[ωB97M-V//r²SCAN+rVV10] ClF3 on 1 ML Cl-capped Si(111) (one Cl atop each top Si), coverage 0.87 per nm², reacted: split into Cl (on Si), 2 × F (on Si) and SiFCl2 (with Cl2Si from the surface, unbound), 3 Cl-F bonds opened (remark: not checked against measurements; other products may be lower): energy change on reactive adsorption of the gas-phase molecule (negative if exothermic) = -9.33 eV
[r²SCAN+rVV10] Pt(MeCp)Me3 adsorbed on bare TiN(111), ending in Ti, coverage 1.08 per nm², reacted: split into PtC8H11 (on Ti), 2 × H (on Ti) and CH3 (on Ti), 4 Pt-C and 2 C-H bonds opened (remark: this method missed its lab check; the slab's magnetism is unchecked; the slab's magnetism is probably much exaggerated; other products may be lower): energy change on reactive adsorption of the gas-phase molecule (negative if exothermic) = -10.29 eV
[r²SCAN+rVV10] Ta(NtBu)(NEt2)3 adsorbed on bare rutile TiO2(110), coverage 0.65 per nm², reacted: split into TaC12H29N3 (on O) and C4H10N (on Ti), 1 Ta-N bond opened (remark: not checked against measurements; depends on the slab's thickness; other products may be lower): energy change on reactive adsorption of the gas-phase molecule (negative if exothermic) = -2.80 eV
[rev-vdW-DF2//r²SCAN+rVV10] NF3 on hydroxyl-covered β-Ga2O3(010), terminal OH density 5.8 nm⁻², bridging OH density 5.8 nm⁻², coverage 0.73 per nm², reacted: split into NOF (with O from the surface, unbound) and 2 × F (on Ga), 2 F-N bonds opened (remark: not checked against measurements; other products may be lower): energy change on reactive adsorption of the gas-phase molecule (negative if exothermic) = -4.25 eV